[r²SCAN molecular dynamics] BN [F-43m], recoiling B atom, bonded to 4 N, 184-atom cell at 0 K, kicked along [-1 1 0.2], 43° from pointing at a bonded neighbour, on a line that passes 0.3 Å from the B atom 2.5 Å ahead, one trajectory after a recoil of 117 eV: distance of the struck atom from its site (at 257.2 fs) = 2.68 Å
[r²SCAN molecular dynamics] GaInO4Zn, knocked-on oxygen atom, layered, Ga/Zn-ordered structure, axes b < a < c, bonded to 2 Ga and 2 Zn, 182-atom cell at 0 K, kicked about 3° off the line of one of its bonds, towards that neighbour, 3° from pointing at a bonded neighbour, 82° from the c axis, on a line that passes 0.1 Å from the Ga atom 1.9 Å ahead, one trajectory after a recoil of 35.7 eV (remark: may be off, as a trajectory didn't conserve energy well): distance of the struck atom from its site (at 27.52 fs) = 1.74 Å, distance of the struck atom from its site (at 41.48 fs) = 2.97 Å, distance of the struck atom from its site (at 63.49 fs) = 3.76 Å, distance of the struck atom from its site (at 95.24 fs) = 4.38 Å, distance of the struck atom from its site (at 140.24 fs) = 5.01 Å, distance of the struck atom from its site (at 207.74 fs) = 4.92 Å